Simulation summary

According to r²SCAN+rVV10, Ba4AsS2 in Cmcm has a ⟨V_Bader⟩(Ba) of 31.8 Å3, a ⟨V_Bader⟩(As) of 50.0 Å3 and a ⟨V_Bader⟩(S) of 37.0 Å3.